First-principles data

r²SCAN+rVV10 run on C12H14I2N2Zn [C2/c] finished: electrons per atom (filled shells, C 2p) = 2.9, band centre from the valence band top (filled shells, C 2p) = -4.36 eV, electrons per atom (filled shells, I 5p) = 5.6, band centre from the valence band top (filled shells, I 5p) = -0.92 eV
DFT (r2SCAN) run on lutetium technetium germanide LuTc4Ge2 [Cmmm] finished: electrons per atom (filled shells, Lu 5d) = 2.1, band centre from the Fermi level (filled shells, Lu 5d) = -2.66 eV, electrons per atom (filled shells, Lu 4f) = 14, band centre from the Fermi level (filled shells, Lu 4f) = -5.27 eV, electrons per atom (filled shells, Tc 4d) = 6.1, band centre from the Fermi level (filled shells, Tc 4d) = -2.62 eV
DFT (r2SCAN) run on Nb3Ni [Cmmm] finished: electrons per atom (filled shells, Nb 4d) = 4.3, band centre from the Fermi level (filled shells, Nb 4d) = -1.92 eV, electrons per atom (filled shells, Ni 3d) = 8.8, band centre from the Fermi level (filled shells, Ni 3d) = -2.11 eV
DFT (r2SCAN) run on Sc3Ru2Ir [P-3m1] finished: electrons per atom (filled shells, Sc 3d) = 1.8, band centre from the Fermi level (filled shells, Sc 3d) = -2.03 eV, electrons per atom (filled shells, Ru 4d) = 7.6, band centre from the Fermi level (filled shells, Ru 4d) = -1.66 eV, electrons per atom (filled shells, Ir 5d) = 8.1, band centre from the Fermi level (filled shells, Ir 5d) = -2.60 eV
r²SCAN+U run on lanthanum neptunium oxide LaNp2O6 [P-1] finished: electrons per atom (filled shells, Np 5f) = 3.6, band centre from the valence band top (filled shells, Np 5f) = -1.50 eV, electrons per atom (filled shells, O 2p) = 4.6, band centre from the valence band top (filled shells, O 2p) = -3.13 eV
DFT (r2SCAN) run on Ca2CuGa2 [C2/m] finished: electrons per atom (filled shells, Cu 3d) = 9.7, band centre from the Fermi level (filled shells, Cu 3d) = -3.08 eV, electrons per atom (filled shells, Ga 4s) = 1.5, band centre from the Fermi level (filled shells, Ga 4s) = -6.09 eV, electrons per atom (filled shells, Ga 4p) = 2.9, band centre from the Fermi level (filled shells, Ga 4p) = -1.83 eV
r²SCAN+rVV10 run on Ba2AuBi2 [C2/m] finished: electrons per atom (filled shells, Bi 6p) = 4.4, band centre from the Fermi level (filled shells, Bi 6p) = -2.10 eV
r²SCAN+rVV10 run on cesium magnesium bromide Cs3Mg2Br7 [I4/mmm] finished: electrons per atom (filled shells, Cs 5p) = 6.0, band centre from the valence band top (filled shells, Cs 5p) = -6.49 eV, electrons per atom (filled shells, Br 4p) = 5.8, band centre from the valence band top (filled shells, Br 4p) = -1.21 eV
r²SCAN+U run on barium tungsten oxide BaW3O9 [Pmma] finished: electrons per atom (filled shells, Ba 5p) = 5.9, band centre from the Fermi level (filled shells, Ba 5p) = -13.14 eV, electrons per atom (filled shells, W 5d) = 3.2, band centre from the Fermi level (filled shells, W 5d) = -6.20 eV, electrons per atom (filled shells, O 2p) = 4.9, band centre from the Fermi level (filled shells, O 2p) = -5.32 eV
r²SCAN+rVV10 run on C8H15B9O2Ru [P21] finished: electrons per atom (filled shells, Ru 4d) = 6.9, band centre from the valence band top (filled shells, Ru 4d) = -2.51 eV, electrons per atom (filled shells, H 1s) = 0.8, band centre from the valence band top (filled shells, H 1s) = -3.85 eV, electrons per atom (filled shells, B 2p) = 2.3, band centre from the valence band top (filled shells, B 2p) = -3.25 eV
DFT (r2SCAN) run on rubidium cobalt silver hydride Rb2CoAgH6 [P-3m1] finished: electrons per atom (filled shells, Rb 4p) = 6.0, band centre from the valence band top (filled shells, Rb 4p) = -10.96 eV, electrons per atom (filled shells, Co 3d) = 8.0, band centre from the valence band top (filled shells, Co 3d) = -0.74 eV, electrons per atom (filled shells, Ag 4d) = 9.8, band centre from the valence band top (filled shells, Ag 4d) = -3.30 eV
DFT (r2SCAN) run on barium lanthanum niobium nitride BaLa2NbN4 [Cmcm] finished: electrons per atom (filled shells, Nb 4d) = 3.1, band centre from the Fermi level (filled shells, Nb 4d) = -4.91 eV, electrons per atom (filled shells, N 2p) = 4.1, band centre from the Fermi level (filled shells, N 2p) = -3.81 eV
DFT (r2SCAN) run on Cr3Si-type Ta3Pt finished: electrons per atom (filled shells, Ta 5d) = 4.0, band centre from the Fermi level (filled shells, Ta 5d) = -2.68 eV, electrons per atom (filled shells, Pt 5d) = 8.7, band centre from the Fermi level (filled shells, Pt 5d) = -4.71 eV
r²SCAN+rVV10 run on K2AuSbBr6 [P1] finished: electrons per atom (filled shells, Sb 5p) = 2.2, electrons per atom (filled shells, Br 4p) = 5.5, band centre from the valence band top (filled shells, Br 4p) = -2.24 eV
DFT (r2SCAN) run on La-Mg-Ga compound LaMgGa3 [I-4m2] finished: electrons per atom (filled shells, Ga 4p) = 2.4, band centre from the Fermi level (filled shells, Ga 4p) = -3.10 eV
DFT (r2SCAN) run on lanthanum zinc silicide La2ZnSi3 [P-6m2] finished: electrons per atom (filled shells, La 5d) = 2.4, band centre from the Fermi level (filled shells, La 5d) = -2.31 eV, electrons per atom (filled shells, La 4f) = 0.2, band centre from the Fermi level (filled shells, La 4f) = -1.83 eV, electrons per atom (filled shells, Zn 3d) = 9.9, band centre from the Fermi level (filled shells, Zn 3d) = -7.70 eV
DFT (r2SCAN) run on Fe4Co8GaSi3 [R-3m] finished: electrons per atom (filled shells, Ga 4p) = 2.9, band centre from the Fermi level (filled shells, Ga 4p) = -4.35 eV, electrons per atom (filled shells, Si 3p) = 3.3, band centre from the Fermi level (filled shells, Si 3p) = -5.09 eV
DFT (r2SCAN) run on Cs4P2Se6·4H2O [Pnnm] finished: electrons per atom (filled shells, O 2p) = 5.0, band centre from the valence band top (filled shells, O 2p) = -5.43 eV, electrons per atom (filled shells, Se 4p) = 4.6, band centre from the valence band top (filled shells, Se 4p) = -1.58 eV
DFT (r2SCAN) run on Gd-Co-Ga compound Gd4Co3Ga16 [P4/mmm] finished: electrons per atom (filled shells, Ga 4s) = 1.1, band centre from the Fermi level (filled shells, Ga 4s) = -6.47 eV, electrons per atom (filled shells, Ga 4p) = 2.0, band centre from the Fermi level (filled shells, Ga 4p) = -3.43 eV
DFT (r2SCAN) run on Ba-Zn-In-Al compound Ba2Zn3In4Al [P-4m2] finished: electrons per atom (filled shells, Ba 5p) = 6.0, band centre from the Fermi level (filled shells, Ba 5p) = -13.63 eV, electrons per atom (filled shells, Zn 3d) = 10, band centre from the Fermi level (filled shells, Zn 3d) = -7.36 eV, electrons per atom (filled shells, In 5s) = 1.4, band centre from the Fermi level (filled shells, In 5s) = -5.45 eV
r²SCAN+U run on Li4CuTeO6 [C2] finished: electrons per atom (filled shells, O 2p) = 5.2, band centre from the valence band top (filled shells, O 2p) = -2.71 eV
DFT (r2SCAN) run on HfTiIr2 [Cmcm] finished: electrons per atom (filled shells, Hf 5d) = 3.0, band centre from the Fermi level (filled shells, Hf 5d) = -3.37 eV, electrons per atom (filled shells, Ti 3d) = 2.8, band centre from the Fermi level (filled shells, Ti 3d) = -2.68 eV, electrons per atom (filled shells, Ir 5d) = 8.0, band centre from the Fermi level (filled shells, Ir 5d) = -3.44 eV
DFT (r2SCAN) run on Fe-Ni-Al compound Fe5NiAl6 [Cmmm] finished: electrons per atom (filled shells, Fe 3d) = 6.9, band centre from the Fermi level (filled shells, Fe 3d) = -2.65 eV, electrons per atom (filled shells, Ni 3d) = 8.9, band centre from the Fermi level (filled shells, Ni 3d) = -2.28 eV, electrons per atom (filled shells, Al 3p) = 2.5, band centre from the Fermi level (filled shells, Al 3p) = -4.24 eV
DFT (r2SCAN) run on SnNb(PO4)3 [R3c] finished: electrons per atom (filled shells, Sn 5s) = 0.5, band centre from the valence band top (filled shells, Sn 5s) = -8.71 eV, electrons per atom (filled shells, Sn 5p) = 0.9, band centre from the valence band top (filled shells, Sn 5p) = -5.85 eV, electrons per atom (filled shells, Nb 4d) = 2.5, band centre from the valence band top (filled shells, Nb 4d) = -4.51 eV
DFT (r2SCAN) run on ordered Mg2In2.5Al0.5 [P4/mmm] finished: electrons per atom (filled shells, In 5s) = 1.4, band centre from the Fermi level (filled shells, In 5s) = -5.35 eV, electrons per atom (filled shells, In 5p) = 2.6, band centre from the Fermi level (filled shells, In 5p) = -3.19 eV, electrons per atom (filled shells, Al 3p) = 1.8, band centre from the Fermi level (filled shells, Al 3p) = -4.29 eV
DFT (r2SCAN) run on Y-Rh-Zn-Al compound Y2Rh2ZnAl [Ibam] finished: electrons per atom (filled shells, Al 3p) = 2.2, band centre from the Fermi level (filled shells, Al 3p) = -3.67 eV
r²SCAN+U run on magnesium niobium vanadium oxide MgNb4VO12 [P1] finished: electrons per atom (filled shells, Nb 4d) = 2.5, band centre from the valence band top (filled shells, Nb 4d) = -5.87 eV, electrons per atom (filled shells, V 3d) = 3.4, band centre from the valence band top (filled shells, V 3d) = -1.37 eV, electrons per atom (filled shells, O 2p) = 4.9, band centre from the valence band top (filled shells, O 2p) = -4.61 eV
DFT (r2SCAN) run on K3Gd(BH4)6 [P21/c] finished: electrons per atom (filled shells, K 3p) = 6.0, band centre from the valence band top (filled shells, K 3p) = -11.24 eV, electrons per atom (filled shells, Gd 5d) = 1.5, band centre from the valence band top (filled shells, Gd 5d) = -2.42 eV, electrons per atom (filled shells, Gd 4f) = 7.1, band centre from the valence band top (filled shells, Gd 4f) = -2.83 eV
r²SCAN+rVV10 run on Ba-Au-Bi compound Ba3Au4Bi4 [Immm] finished: electrons per atom (filled shells, Bi 6p) = 4.0, band centre from the Fermi level (filled shells, Bi 6p) = -2.97 eV
r²SCAN+rVV10 run on C8H8AgF3N4O3S [P-1] finished: electrons per atom (filled shells, Ag 4d) = 9.8, band centre from the valence band top (filled shells, Ag 4d) = -1.86 eV, electrons per atom (filled shells, C 2p) = 2.4, band centre from the valence band top (filled shells, C 2p) = -5.81 eV, electrons per atom (filled shells, O 2p) = 4.8, band centre from the valence band top (filled shells, O 2p) = -3.67 eV
DFT (r2SCAN) run on La-Rh-Sn compound La2RhSn6 [Amm2] finished: electrons per atom (filled shells, La 5d) = 2.2, band centre from the Fermi level (filled shells, La 5d) = -1.99 eV, electrons per atom (filled shells, La 4f) = 0.1, band centre from the Fermi level (filled shells, La 4f) = -1.33 eV, electrons per atom (filled shells, Rh 4d) = 8.5, band centre from the Fermi level (filled shells, Rh 4d) = -2.26 eV
DFT (r2SCAN) run on Sc-Cu-Zn compound ScCuZn [P-6m2] finished: electrons per atom (filled shells, Sc 3d) = 2.1, band centre from the Fermi level (filled shells, Sc 3d) = -1.79 eV, electrons per atom (filled shells, Cu 3d) = 9.7, band centre from the Fermi level (filled shells, Cu 3d) = -3.14 eV, electrons per atom (filled shells, Zn 3d) = 9.9, band centre from the Fermi level (filled shells, Zn 3d) = -7.26 eV